Calculated properties

Q: What does DFT-PBEsol give for the (100) surface of Nb2CTe [Imm2] (9.6 Å film)?
A: The density of states N(E) averaged over approximately EF ± 0.2 eV is 0.538 states/eV per atom.

Q: What does DFT-PBEsol give for a neutral sodium monovacancy (V_Na) (site 1 of 2) in NbBiNa2O6 [R3] (30-atom cell) (remark: doubtful: the moment doesn't fit the electron count, so bands are partly filled on this k-mesh)?
A: The calculated largest gap near EF is 1.112 eV and the calculated energy separation between the highest filled and lowest empty states is 0.000 eV.

Task: estimate the DFT-r2SCAN result for an ultrathin sheet of MoS2.
Answer: IP 6.11 eV

Q: What does DFT-PBEsol give for the (11-20) surface of Sn2GeSeTe2 [P3m1] (6.4 Å film)?
A: The IP is 4.53 eV.

Task: estimate the GFN1-xTB (tight binding) result for PbSi2N4 [Cc].
Answer: atomic volume 12.4 Å3/atom

Q: What does PBE+D3(BJ) give for TaNbW2S4Se4 [P-6m2]?
A: The bulk elastic modulus is 58 GPa.

When CaO (Fm-3m) is measured, the mean surface energy is 1.31 J/m² (296 K, total surface energy, heat of solution).
Task: estimate the DFT-PBE result for the (0 0 1) surface of B1 CaO (9.7 Å film).
Answer: specific surface energy 0.64 J m-2

Task: estimate the DFT-PBE result for the (1 0 0) surface of orthorhombic NiTiSi [Pnma] (12.3 Å film).
Answer: density of states N(E) averaged over approximately EF ± 0.2 eV 0.600 states/eV per atom